Calculated properties

We ran r²SCAN with HSE06 band edges on K on Ba's site in BaLa2PdO5 (P4/mbm) (remark: further charges may be stable) and found that its zero-phonon line for electron capture in charge state 0 is 3.62 eV, its E_rel (e⁻ capture at q = 0) is 0.71 eV, its mean phonon energy Eph for capture of an electron by the 0 charge state is 66 meV, its lower limit of the Huang-Rhys parameter for electron capture at q = 0 is 10.9, its classical barrier height Eb for radiationless electron capture at defect charge 0 is 2.96 eV and its photoluminescence peak energy for radiative recombination of a conduction-band electron with the defect in charge state 0 is 2.91 eV.

When an orthorhombic C3H6MnN4O4(110) slab (Pca2_1, no. 29) (H-terminated, with H3O beneath, from the bulk band edges) is calculated with HSE06 hybrid DFT, the electron affinity χ is 1.96 eV.

We ran HSE06 hybrid DFT on the (110) surface of CuBe2GaS4 (I-42m) (ending in Be2S2 over CuGaS2, from the bulk band edges) and found that its valence band maximum below the vacuum level is 6.50 eV.

When N on O's site in Sr6CaZr(BO3)6 (R-3) (site 18f at 0.04 0.16 0.38, in the growth that favours it most) is calculated with r²SCAN with HSE06 band edges, the defect formation energy at mid-gap is 1.75 eV.

When N on Te's site in RuTe2 (Pa-3) is calculated with r²SCAN with HSE06 band edges (remark: further charges may be stable), the N_unpaired (q = +3) is 0.00 and the N_unpaired (q = +2) is 1.

We ran HSE06 hybrid DFT on trigonal triniobium octachloride (P-3m1, no. 164) and found that its calculated band gap of the monolayer is 1.15 eV.

When a triclinic RbH2I3O9(001) slab (P1, no. 1) (terminated by IO (out of IO2), with H (out of HI) and O beneath and, on the other side, terminated by I (out of HI), with O (out of IO2) and O beneath) is calculated with r2SCAN meta-GGA, the surface energy averaged over both terminations is 0.33 J/m², the unoccupied surface-state depth (Ec − Ess) is 0.59 eV and the mean tensile surface stress τ (in-plane average) is -0.1 N/m.

When a random alloy of Cu2CdSi0.875Ge0.125S4 (Pmn21) is calculated with r2SCAN meta-GGA, the formation energy from the elements is -0.63 eV/atom.

When vacancy-assisted diffusion of substitutional selenium on tellurium sites in zinc blende ZnTe (F-43m, no. 216) (q=+2) is calculated with HSE06 hybrid DFT, the migration barrier in all three dimensions is 1.71 eV and the peak energy of the highest guest-atom jump is 1.71 eV.

When In at infinite dilution in β-dimolybdenum nitride is calculated with r2SCAN meta-GGA (remark: it replaces Mo; with a chemical potential of 0.0 eV for the replaced atom), the dissolution energy from the elemental solute is 1.64 eV.

When the (10-11) surface of FeCrO3 (R-3) (ending in O over Fe) is calculated with r²SCAN+U, the magnetization integrated within the sphere around each topmost Fe atom is 3.57 μ_B and the magnetization integrated within the sphere around each topmost Cr atom is 2.12 μ_B.

When a hexagonal Li2IrSi3(0001) slab (P6_3/mmc, no. 194) (terminated by a half layer of Si, with Li beneath) is calculated with r2SCAN meta-GGA, the scalar surface stress ½ Tr f (positive if tensile) is 0.2 N/m.

When the Se_Sn defect in monoclinic Al4SnSe7 (Pc, no. 7) is calculated with DD-RSH-CAM (remark: further charges may be stable), the (+1/+2) charge transition level above the VBM is 0.58 eV, the (+1/+2) charge transition level below the CBM is 3.07 eV, the (0/+1) charge transition level above the VBM is 0.91 eV, the (0/+1) charge transition level below the CBM is 2.74 eV, the (-2/0) charge transition level above the VBM is 1.78 eV and the (-2/0) charge transition level below the CBM is 1.87 eV.

We ran r2SCAN meta-GGA on a MnP-type iron(III) phosphide(001) slab (Pnma, no. 62) (P-terminated, with Fe beneath) and found that its outward relaxation of surface P atoms relative to the slab center is 0.05 Å.

We ran r²SCAN+rVV10 on a tetragonal ordered GaSb0.75As0.25(001) slab (I-42m, no. 121) (terminated by a half layer of Sb, with 2 Ga beneath) and found that its scalar surface stress ½ Tr f (positive if tensile) is 1.3 N/m.

When the Fe_Mo defect in 2H-molybdenum(IV) selenide (in the growth that favours it most) is calculated with r²SCAN+rVV10 with HSE06 band edges, the defect formation energy at mid-gap is 1.70 eV.